DFT results

Zn$_{9}$Pd$_{2}$Mg$_{3}$ [Immm] / r²SCAN / unscreened Drude ħω_p: 5.98 eV / smallest eigenvalue of the unscreened plasma frequency tensor: 5.18 eV / energy of the lowest plasmon mode: 12.25 eV / plasmonic quality factor −ε$_{1}$/ε$_{2}$ at 633 nm: 0.97 / solar absorptance α$_{s}$ (opaque): 22 % / luminous transmittance of a 10 nm thick film: 21 %
PtRh$_{3}$ [C2/m] / r²SCAN / unscreened Drude ħω_p: 8.42 eV / smallest eigenvalue of the unscreened plasma frequency tensor: 7.84 eV / energy of the lowest plasmon mode: 8.56 eV / plasmonic quality factor −ε$_{1}$/ε$_{2}$ at 633 nm: 1.3 / solar absorptance α$_{s}$ (opaque): 16 % / luminous transmittance of a 10 nm thick film: 11 %
HfMoCu [P4/nmm] / r²SCAN / unscreened Drude ħω_p: 4.72 eV / smallest eigenvalue of the unscreened plasma frequency tensor: 3.43 eV / energy of the lowest plasmon mode: 12.50 eV / solar absorptance α$_{s}$ (opaque): 44 % / luminous transmittance of a 10 nm thick film: 15 % / hyperbolic spectral bandwidth Δ(ħω): 0.00 eV
Ca2Au7Zn2 [C2/m] / r²SCAN / unscreened Drude ħω_p: 5.02 eV / smallest eigenvalue of the unscreened plasma frequency tensor: 3.42 eV / plasmonic quality factor −ε$_{1}$/ε$_{2}$ at 633 nm: 1.3 / solar absorptance α$_{s}$ (opaque): 27 % / luminous transmittance of a 10 nm thick film: 39 % / hyperbolic spectral bandwidth Δ(ħω): 0.00 eV
Gd2Cu2Tl [Cmmm] / r²SCAN / unscreened Drude ħω_p: 4.41 eV / smallest eigenvalue of the unscreened plasma frequency tensor: 3.45 eV / energy of the lowest plasmon mode: 11.57 eV / plasmonic quality factor −ε$_{1}$/ε$_{2}$ at 633 nm: 0.12 / solar absorptance α$_{s}$ (opaque): 42 % / luminous transmittance of a 10 nm thick film: 31 %
Sn$_{2}$Ni$_{2}$Ba [C2/m] / r²SCAN / unscreened Drude ħω_p: 3.91 eV / smallest eigenvalue of the unscreened plasma frequency tensor: 3.39 eV / energy of the lowest plasmon mode: 11.27 eV / plasmonic quality factor −ε$_{1}$/ε$_{2}$ at 633 nm: 0.36 / solar absorptance α$_{s}$ (opaque): 46 % / luminous transmittance of a 10 nm thick film: 44 %
LaAtBr [Cmcm] / r²SCAN+rVV10 / unscreened Drude ħω_p: 2.41 eV / smallest eigenvalue of the unscreened plasma frequency tensor: 0.36 eV / energy of the lowest plasmon mode: 8.87 eV / threshold photon energy ħω_ib for interband absorption: 0.60 eV / solar absorptance α$_{s}$ (opaque): 76 % / luminous transmittance of a 10 nm thick film: 82 %
InZnRhSr [R3m] / r²SCAN / unscreened Drude ħω_p: 3.81 eV / smallest eigenvalue of the unscreened plasma frequency tensor: 1.70 eV / energy of the lowest plasmon mode: 11.21 eV / plasmonic quality factor −ε$_{1}$/ε$_{2}$ at 633 nm: 0.62 / solar absorptance α$_{s}$ (opaque): 36 % / luminous transmittance of a 10 nm thick film: 34 %
AlGa$_{6}$Zr [Cmmm] / r²SCAN / unscreened Drude ħω_p: 6.11 eV / smallest eigenvalue of the unscreened plasma frequency tensor: 5.17 eV / energy of the lowest plasmon mode: 14.65 eV / plasmonic quality factor −ε$_{1}$/ε$_{2}$ at 633 nm: 0.40 / solar absorptance α$_{s}$ (opaque): 27 % / luminous transmittance of a 10 nm thick film: 10 %
PdAsTe [P2$_{1}$3] / r²SCAN / unscreened Drude ħω_p: 4.11 eV / energy of the lowest plasmon mode: 18.38 eV / solar absorptance α$_{s}$ (opaque): 43 % / luminous transmittance of a 10 nm thick film: 22 % / avg. Im ε$_{inter}$ for λ from 800 to 2500 nm: 27
La3RuAg2 [Immm] / r²SCAN / unscreened Drude ħω_p: 3.47 eV / smallest eigenvalue of the unscreened plasma frequency tensor: 3.31 eV / energy of the lowest plasmon mode: 10.54 eV / plasmonic quality factor −ε$_{1}$/ε$_{2}$ at 633 nm: 0.28 / solar absorptance α$_{s}$ (opaque): 42 % / luminous transmittance of a 10 nm thick film: 29 %
NbFeNi2 [I4/mmm] / r²SCAN / unscreened Drude ħω_p: 4.54 eV / smallest eigenvalue of the unscreened plasma frequency tensor: 3.94 eV / energy of the lowest plasmon mode: 15.37 eV / solar absorptance α$_{s}$ (opaque): 42 % / luminous transmittance of a 10 nm thick film: 14 % / hyperbolic spectral bandwidth Δ(ħω): 0.00 eV
Cu$_{6}$PdNi [P4/mmm] / r²SCAN / unscreened Drude ħω_p: 6.42 eV / plasmonic quality factor −ε$_{1}$/ε$_{2}$ at 633 nm: 0.60 / solar absorptance α$_{s}$ (opaque): 32 % / luminous transmittance of a 10 nm thick film: 27 % / hyperbolic spectral bandwidth Δ(ħω): 0.00 eV / avg. Im ε$_{inter}$ for λ from 800 to 2500 nm: 28
RhNiNbTa [P4mm] / r²SCAN / unscreened Drude ħω_p: 4.03 eV / smallest eigenvalue of the unscreened plasma frequency tensor: 3.36 eV / energy of the lowest plasmon mode: 15.89 eV / solar absorptance α$_{s}$ (opaque): 39 % / luminous transmittance of a 10 nm thick film: 16 % / hyperbolic spectral bandwidth Δ(ħω): 0.00 eV
Zn$_{3}$Pd$_{2}$Mg$_{2}$ [C2/m] / r²SCAN / unscreened Drude ħω_p: 6.25 eV / smallest eigenvalue of the unscreened plasma frequency tensor: 4.84 eV / energy of the lowest plasmon mode: 13.38 eV / plasmonic quality factor −ε$_{1}$/ε$_{2}$ at 633 nm: 0.42 / solar absorptance α$_{s}$ (opaque): 31 % / luminous transmittance of a 10 nm thick film: 28 %
PtPd$_{3}$Sr$_{2}$Si$_{4}$ [P-4m2] / r²SCAN / unscreened Drude ħω_p: 5.07 eV / smallest eigenvalue of the unscreened plasma frequency tensor: 3.38 eV / energy of the lowest plasmon mode: 15.02 eV / plasmonic quality factor −ε$_{1}$/ε$_{2}$ at 633 nm: 1.1 / solar absorptance α$_{s}$ (opaque): 32 % / luminous transmittance of a 10 nm thick film: 43 %
ZnCu$_{2}$La$_{2}$ [C2/c] / r²SCAN / unscreened Drude ħω_p: 2.93 eV / smallest eigenvalue of the unscreened plasma frequency tensor: 2.58 eV / energy of the lowest plasmon mode: 11.69 eV / plasmonic quality factor −ε$_{1}$/ε$_{2}$ at 633 nm: 0.71 / solar absorptance α$_{s}$ (opaque): 33 % / luminous transmittance of a 10 nm thick film: 29 %
Ga$_{2}$Ag$_{9}$Mg [P4/mmm] / r²SCAN / unscreened Drude ħω_p: 7.12 eV / smallest eigenvalue of the unscreened plasma frequency tensor: 6.50 eV / plasmonic quality factor −ε$_{1}$/ε$_{2}$ at 633 nm: 4.9 / solar absorptance α$_{s}$ (opaque): 15 % / luminous transmittance of a 10 nm thick film: 48 % / hyperbolic spectral bandwidth Δ(ħω): 0.00 eV
RuSc$_{3}$Ge$_{3}$ [C2/m] / r²SCAN / unscreened Drude ħω_p: 2.45 eV / smallest eigenvalue of the unscreened plasma frequency tensor: 2.18 eV / energy of the lowest plasmon mode: 16.75 eV / solar absorptance α$_{s}$ (opaque): 51 % / luminous transmittance of a 10 nm thick film: 29 % / hyperbolic spectral bandwidth Δ(ħω): 0.00 eV
TiMo3Ga2C2 [P3m1] / r²SCAN / unscreened Drude ħω_p: 4.11 eV / smallest eigenvalue of the unscreened plasma frequency tensor: 1.44 eV / energy of the lowest plasmon mode: 21.23 eV / solar absorptance α$_{s}$ (opaque): 45 % / luminous transmittance of a 10 nm thick film: 23 % / hyperbolic spectral bandwidth Δ(ħω): 0.16 eV
Al$_{5}$Mg$_{7}$Ba [Imm2] / r²SCAN / unscreened Drude ħω_p: 4.87 eV / smallest eigenvalue of the unscreened plasma frequency tensor: 3.91 eV / energy of the lowest plasmon mode: 11.80 eV / plasmonic quality factor −ε$_{1}$/ε$_{2}$ at 633 nm: 1.0 / solar absorptance α$_{s}$ (opaque): 22 % / luminous transmittance of a 10 nm thick film: 17 %
Ga$_{16}$Ru$_{7}$Hf$_{6}$ [Fm-3m] / r²SCAN / unscreened Drude ħω_p: 2.46 eV / energy of the lowest plasmon mode: 18.18 eV / plasmonic quality factor −ε$_{1}$/ε$_{2}$ at 633 nm: 0.22 / solar absorptance α$_{s}$ (opaque): 41 % / luminous transmittance of a 10 nm thick film: 29 % / avg. Im ε$_{inter}$ for λ from 800 to 2500 nm: 56
Al$_{4}$Co [Cmmm] / r²SCAN / unscreened Drude ħω_p: 4.72 eV / smallest eigenvalue of the unscreened plasma frequency tensor: 3.73 eV / energy of the lowest plasmon mode: 17.10 eV / plasmonic quality factor −ε$_{1}$/ε$_{2}$ at 633 nm: 0.05 / solar absorptance α$_{s}$ (opaque): 41 % / luminous transmittance of a 10 nm thick film: 16 %
InRuNiMg [F-43m] / r²SCAN / unscreened Drude ħω_p: 4.93 eV / energy of the lowest plasmon mode: 14.17 eV / plasmonic quality factor −ε$_{1}$/ε$_{2}$ at 633 nm: 0.28 / solar absorptance α$_{s}$ (opaque): 42 % / luminous transmittance of a 10 nm thick film: 30 % / avg. Im ε$_{inter}$ for λ from 800 to 2500 nm: 25
Mo$_{8}$WNb$_{2}$ [C2/m] / r²SCAN / unscreened Drude ħω_p: 7.02 eV / smallest eigenvalue of the unscreened plasma frequency tensor: 6.64 eV / energy of the lowest plasmon mode: 11.05 eV / plasmonic quality factor −ε$_{1}$/ε$_{2}$ at 633 nm: 0.06 / solar absorptance α$_{s}$ (opaque): 34 % / luminous transmittance of a 10 nm thick film: 14 %
GaInAu$_{2}$La [P4/nmm] / r²SCAN / unscreened Drude ħω_p: 4.70 eV / smallest eigenvalue of the unscreened plasma frequency tensor: 3.38 eV / energy of the lowest plasmon mode: 11.08 eV / plasmonic quality factor −ε$_{1}$/ε$_{2}$ at 633 nm: 0.33 / solar absorptance α$_{s}$ (opaque): 39 % / luminous transmittance of a 10 nm thick film: 31 %
ZnAu$_{3}$Mg [P2$_{1}$/m] / r²SCAN / unscreened Drude ħω_p: 7.18 eV / smallest eigenvalue of the unscreened plasma frequency tensor: 6.20 eV / plasmonic quality factor −ε$_{1}$/ε$_{2}$ at 633 nm: 1.9 / solar absorptance α$_{s}$ (opaque): 20 % / luminous transmittance of a 10 nm thick film: 33 % / hyperbolic spectral bandwidth Δ(ħω): 0.00 eV
Mn5GaS8 [F-43m] / r²SCAN / unscreened Drude ħω_p: 1.84 eV / energy of the lowest plasmon mode: 1.19 eV / optical transparency window width ΔE above the plasmon: 0.00 eV / solar absorptance α$_{s}$ (opaque): 68 % / luminous transmittance of a 10 nm thick film: 61 % / avg. Im ε$_{inter}$ for λ from 800 to 2500 nm: 11
BiGaAu$_{2}$ [C2/m] / r²SCAN / unscreened Drude ħω_p: 8.24 eV / smallest eigenvalue of the unscreened plasma frequency tensor: 7.98 eV / energy of the lowest plasmon mode: 10.44 eV / plasmonic quality factor −ε$_{1}$/ε$_{2}$ at 633 nm: 1.2 / solar absorptance α$_{s}$ (opaque): 19 % / luminous transmittance of a 10 nm thick film: 17 %
Sr2Co4GaSi3 [P4mm] / r²SCAN / unscreened Drude ħω_p: 3.20 eV / smallest eigenvalue of the unscreened plasma frequency tensor: 3.09 eV / energy of the lowest plasmon mode: 14.67 eV / solar absorptance α$_{s}$ (opaque): 50 % / luminous transmittance of a 10 nm thick film: 36 % / hyperbolic spectral bandwidth Δ(ħω): 0.00 eV
GaRu$_{5}$Ti$_{6}$ [Immm] / r²SCAN / unscreened Drude ħω_p: 2.86 eV / smallest eigenvalue of the unscreened plasma frequency tensor: 2.33 eV / energy of the lowest plasmon mode: 14.75 eV / solar absorptance α$_{s}$ (opaque): 43 % / luminous transmittance of a 10 nm thick film: 14 % / hyperbolic spectral bandwidth Δ(ħω): 0.00 eV
ZrScB$_{24}$ [R-3m] / r²SCAN / unscreened Drude ħω_p: 5.23 eV / smallest eigenvalue of the unscreened plasma frequency tensor: 4.75 eV / energy of the lowest plasmon mode: 1.76 eV / optical transparency window width ΔE above the plasmon: 0.00 eV / solar absorptance α$_{s}$ (opaque): 47 % / luminous transmittance of a 10 nm thick film: 55 %